## rhombohedral MgBe2Zn2S5 (R3m, rhombohedral)
N12-SX results
calculated direct gap E_g,dir: 4.183 eV
orientationally averaged effective hole mass (harmonic average): 0.572 mₑ

## tetragonal Li4SSe (P4/mmm, tetragonal), (101) facet, 10.0 Å thick layer
DFT (PBEsol) results
calculated direct gap E_g,dir: 3.259 eV